Formula; Symmetry; Functional; Computed bandgap of the PV cell absorber [eV]; observed
HgAsP; R3m; HSE06, with r2SCAN's spin-orbit correction; 0.83; -
chalcopyrite CdSnP2; I-42d; HSE06, with r2SCAN's spin-orbit correction; 1.16; band gap 1.17 eV (chalcopyrite, direct, lowest interband transition A)
MgAgAs-type TiPtGe; -; HSE06, with r2SCAN's spin-orbit correction; 1.51; -
rhombohedral ordered Ga0.5Al0.5Sb; R3m; HSE06, with r2SCAN's spin-orbit correction; 0.84; -